At the GGA-PBEsol level, tetragonal Ga2 In1 P3 (I4̄m2) (at 2 GPa) shows a computed band gap of 1.28 eV. At the r²SCAN level, Cd4STeSe2 (Pc) shows a mean electron effective mass of 0.11 electron masses. At the r²SCANh level, tetragonal Al3 N1 P2 (P4̄m2) (+3% uniaxial strain along [001]) shows a volume of 16.6 Å³ per atom. According to MN12-L, rhombohedral Hf3 S5 Te1 (R3) has a mean electron effective mass of 0.60 electron masses.